*Mo(H2O)(NH2) → *Mo(NH2) + *H2O on β-Mo2N(001) (Mo/N-terminated)
functional: rev-vdW-DF2
remark: the saddle is mainly another motion than the bond's breaking
length of the breaking Mo-O bond in the transition state: 2.56 angstrom
magnitude of the imaginary frequency at the transition state in the rigid-slab approximation: 123 cm-1
total net Bader charge of the adsorbed species in the TS geometry: -0.08 e
ZPVE correction to the forward barrier height: -0.04 eV

H-precovered AlN(0001), reaction Al(CH3)3(g) + H* → Al(CH3)2* + CH4(g) (exchange with a surface group; the molecule's C atom bonds to the surface group's H atom, and the rest of the molecule stays on the surface) at a surface Al atom, H coverage of 3/4 monolayer, surface supercell of 1.00 nm²
functional: transition-state theory on ωB97M-V//r2SCAN+rVV10
remark: not checked against measurements; other bonds change too
log10 of the rate in s⁻¹ per unoccupied site for gas-phase reactant at 1 Torr crossing the barrier at 1100 °C: -2.2
log10 of the rate in s⁻¹ per unoccupied site for gas-phase reactant at 1 Torr crossing the barrier at 1350 °C: -1.9
log10 of the rate in s⁻¹ per unoccupied site for gas-phase reactant at 1 Torr crossing the barrier at 1600 °C: -1.6

the Σ15 (5-12)[11-2] symmetric tilt grain boundary in fcc Ir
functional: r²SCAN
minimum Ir-Ir distance: 2.45 angstrom

amorphous In-Ga-Zn oxide (In:Ga:Zn = 1:1:4), Zn atom (neighbours O at 1.96, 1.98, 1.99 and 2.01 Å; nearest metal Zn at 2.89 Å; 2.5 Å from the defect) at interstitial H (charge +1; as a hydroxyl; nearest metals Zn at 2.3 Å, Zn at 2.5 Å, Zn at 2.5 Å, In at 2.6 Å and Ga at 2.7 Å)
functional: r2SCAN ΔSCF
remark: not checked against measurements; a learned potential made the glass; without the cell's charged background, about 0.2 eV higher per unit of positive charge
ΔE_B(Zn 2p) with respect to the pristine-film Zn average: 0.37 eV

sinoite (disilicon dinitride oxide), complex formed by antisite O on the N sublattice and the N vacancy (ON–VN), charge +1, spin 1/2, about C1 symmetry, nucleus: Si with 1 O at 1.63 Å and 1 N at 1.74 Å, 2.56 Å from the atom with the most spin
functional: DD-PBE0 on HSE06 geometries
remark: this charge is never the stable one; the isotropic part lacks core polarization
Fermi-contact hyperfine coupling a for silicon-29: 56.8 MHz
silicon-29 dipolar hyperfine coupling constant (A∥ − A_iso)/2: -27.6 MHz

GaP in F-43m, coherent twin boundary on (111), a rotation twin, under 3% tensile strain along the plane's normal, counting the work against that constant stress, repeated every 36 Å
functional: TASK on r2SCAN geometries
remark: not checked against measurements; a shift away from the gap comes only from the repetition
calculated decrease in band gap: -0.002 eV
ΔE_v relative to the perfect crystal: 0.009 eV
E_CBM − E_CBM(perfect crystal): 0.011 eV

splitting of the silicon–nitrogen bond of SiF2-NH in the SiF2NH(SiH2NH)2 ring, a molecular model of silicon nitride, on reaction with OH⁻ in water, 3 extra explicit H2O, [etchant] = 1 M, associative pathway
functional: r2SCAN-D4/SMD//B3LYP-D4
remark: this method missed its lab check; in ωB97M-V/SMD it lies below a neighboring minimum, so is no barrier from that side
Gibbs energy ΔG at 25 °C of transition state 3 (silicon–nitrogen bond cleavage accompanied by hydrogen transfer) referenced to infinitely separated reactants: -3.7 kJ mol⁻¹

gaseous HfClBr2⁺, cation of: dibromochlorohafnium
functional: ωB97M-V//ωB97X-D3(BJ)
ground-state spin multiplicity (2S + 1): 1

amorphous SiOₓ (x = 1.75) containing one interstitial Li atom, total charge +1, sample mean over the set of cells
functional: RPA on r2SCAN's orbitals
remark: not checked against measurements; the glass is a bond-switching model; from 1 of 2 cells
correction to the r2SCAN barrier for migrating 10 Å from the lowest-energy site: 0.01 eV

Mo(110) slab with a p(2×1) array of O adatoms in threefold-coordinated hollows (½ monolayer), Si atom (in C3H9Si; bonded to 3 C, and to O of the surface) of reacted SiMe3(OMe) (split into C3H9Si (on O) and CH3O (on Mo)), surface coverage 0.89 nm⁻²
functional: PBEsol ΔSCF on r2SCAN+rVV10 geometries
remark: not checked against measurements; other products may be lower
core-level Si 2p3/2 binding-energy shift (relative to Si bonded to O and 3 C in gaseous SiMe3(OMe), after adding the adsorbate-free surface's work function): -0.11 eV

diamond cubic elemental silicon, Sb–vacancy pair (E center) (SbSi–VSi), q = 0, S = 1/2, approximate Cs symmetry
functional: r2SCAN on HSE06 geometries
remark: the ground state is unsure
summed spin population Σρ(Sb): 0.02 electrons
summed spin population Σρ(Si): 0.98 electrons

SiO2(101) (α-cristobalite, single SiOH: 4.9 nm⁻²), Hf atom (in C6H18HfMgN3O; bonded to O and 3 N) of the adsorbed product of the step Mg-O-H* + Hf(NMe2)4 → Mg-O-Hf(NMe2)3* + HNMe2 (earlier: MgCp2 binds at O-H and loses Cp as CpH, then H2O replaces the grafted group's Cp with OH, releasing CpH), surface coverage 0.61 nm⁻²
functional: r2SCAN on r2SCAN+rVV10 geometries
remark: the product may have lower forms
Bader charge on Hf in the ground state: 2.33 e
Bader charge of Hf with the core hole (hole charge included): 2.36 e
number of electrons gained by the adsorbate on core-hole formation from Bader analysis, which overestimates the charge transfer: 0.07

Si(nPr)Cl3 adsorbed on hydroxylated anatase TiO2(001), with 4.7 terminal OH per nm², coverage 0.78 × 10¹⁴ cm⁻², molecular state
functional: r2SCAN+rVV10
remark: the real surface's reconstruction is left out
Q_Bader(adsorbate), net: 0.18 e
adsorption-induced vacuum level shift: -0.06 eV

hydroxylated (-111) surface of monoclinic HfO2 with 2.3 terminal OH/nm² and 2.3 bridging OH/nm², loss peak (mostly the O-H stretch of hydrogen-bonded OH bonded to two Hf) in the infrared difference spectrum (after less before, reacting groups only, field normal to the surface, 20 cm-1 line width) of the step O-H* + ZnEt2 → O-ZnEt* + C2H6, lateral cell size 1.3 nm²
functional: r2SCAN+rVV10
remark: such values missed their lab check in r2SCAN+rVV10; the product may have lower forms
harmonic frequency ω: 3112 cm-1

the reaction Rh(acac)2* → Rh(acac)* + acac* on Si-terminated MnP-type RhSi(011) (axes b < a < c), acac: acetylacetonate
functional: rev-vdW-DF2
remark: this method missed its lab check
intrinsic activation energy of the surface step, from the adsorbed reactant: 0.46 eV

In-Ga-Zn oxide (amorphous, 2:2:1 metal atomic ratio), O atom (bonded to 2 In, 1 Ga and 1 Zn at 1.94 to 2.23 Å), defect-free quenched configuration #2
functional: r2SCAN with semicore states
remark: such values missed their lab check; a learned potential made the glass
C_Q(¹⁷O): -1.78 MHz

C40 niobium disilicide in P6422, no. 181
functional: r2SCAN+rVV10//rev-vdW-DF2
remark: not checked against measurements
free energy of formation at 200 °C from harmonic phonons: -0.547 eV atom⁻¹
free energy of formation at 300 °C from harmonic phonons: -0.544 eV atom⁻¹
free energy of formation at 400 °C from harmonic phonons: -0.541 eV atom⁻¹

reaction dmap* → CH3N(CH3)CH2C(CH3)O* + H* on Al-terminated θ-CuAl2(001), dmap: 1-dimethylamino-2-propoxide
functional: rev-vdW-DF2
remark: not checked against measurements
reaction energy with each species adsorbed separately: 0.34 eV

Hf0.5Zr0.5O2:Ti (6.25 cat%) in the monoclinic P21/c phase, lattice-matched to the polar phase's (111) plane under +2% biaxial strain, own minimum-energy orientation, cation disorder from a single Hf15Zr15Ti2O64 SQS
functional: HSE06 on r2SCAN+rVV10 geometries
remark: not checked against measurements
film energy relative to the polar orthorhombic phase (Pca2_1) film: -5.5 meV per formula unit

hexagonal lanthanum sesquioxide in P-3m1, no. 164, complex formed by H in an interstitial position and H in an interstitial position (H(i)–H(i)), O site (4 × La, 2.37–2.45 Å), q = +2
functional: r²SCAN
Bader charge on a single O atom at 3.6 Å from the defect centre: -1.37 e
mean QTAIM charge q(O) of 2 atoms 3.7 Å from the centre of the defect: -1.37 e
Bader charge on a single O atom at 3.8 Å from the defect centre: -1.36 e
Bader charge on a single La atom at 3.9 Å from the defect centre: 2.08 e
Bader charge on a single O atom at 4.1 Å from the defect centre: -1.36 e

isolated Ru adatom at the A-type step (square microfacet) of Ru(0001), with every third edge site occupied by Mg
functional: transition-state theory on PBEsol
remark: the same calculation in r2SCAN+rVV10 missed its lab check on barriers; the adatom is metastable, as it's lower once it enters or rearranges the surface; the added element's arrangement is assumed
rate constant k(25 °C) per path for descent of the step by hopping: 4.1e-06 s⁻¹
rate constant k(100 °C) per path for descent of the step by hopping: 0.017 s⁻¹
rate constant k(250 °C) per path for descent of the step by hopping: 230 s⁻¹
rate constant k(400 °C) per path for descent of the step by hopping: 44000 s⁻¹

C2_ads → 2 C_ads on Mo3Si(110) (Si-term.)
functional: harmonic transition-state theory on rev-vdW-DF2
remark: this method missed its lab check on barriers
log10 k_f(200 °C) in s⁻¹: -4.6
log10 k_f(300 °C) in s⁻¹: -1.5
log10 k_f(400 °C) in s⁻¹: 0.6
log10 of the reverse rate coefficient in s⁻¹ per surface site at 300 °C, for unit coverages of the reacting species: 10.4

dissociative electron attachment to gas-phase SiHBrI2 yielding SiBrI2⁻ + H
functional: r2SCAN-D4//ωB97X-D3(BJ)
remark: not checked against measurements
thermochemical threshold at 0 K: 0.37 eV

boron nitride in F-43m, no. 216, B vacancy (VB), q = -1, S = 1, approx. Cs point group
functional: DD-PBE0 on HSE06 geometries
summed spin population Σρ(B): -0.03 electrons
summed spin population Σρ(N): 2.03 electrons